Simulation summary

| compound | space group | system | functional | remark | surface energy per unit area [J/m^2] |
|---|---|---|---|---|---|
| Ir₆TiMg₅ (001) surface | Immm | slab thickness = 6.5 Å | HISS | doubtful: it includes the strain energy of another functional's geometry | 2.04 |
| NiPtCoFe₃ (110) surface | P4mm | slab thickness = 7.5 Å | DFT-PBEsol | - | 2.53 |